Simulation summary

r2SCAN+rVV10 on rescaled PBEsol geometries run on Co (Fm-3m), foreign Si atom on the (111) crystal face, unreconstructed vicinal (332) surface, close-packed B-type steps (triangular microfacet), terrace width 11.3 Å, one Si per 7.3 Å of step length, relative to Si substituting for a surface Co atom at the terrace center (remark: not checked against measurements) finished: site energy of the solute embedded in the step edge in place of one cobalt atom = -0.23 eV, E_site (solute replacing top-layer Co at the step foot) = 0.50 eV, E_site (solute adatom attached to the step, μ_Co = E_bulk per atom) = 0.28 eV, relative energy of the adatom-on-terrace configuration (additional Co atom taken at the bulk energy per atom) = 1.33 eV